## Co solute at the fcc Cu Σ3 (112)[1-10] STGB, 1.6 solute atoms per nm²
DFT (PBEsol) results
remark: the same calculation in r2SCAN missed its lab check; the solute's site lies off the boundary plane
segregation energy at the most favorable segregation site, referenced to the lowest-energy bulk Cu site (negative means segregation is favorable): 0.05 eV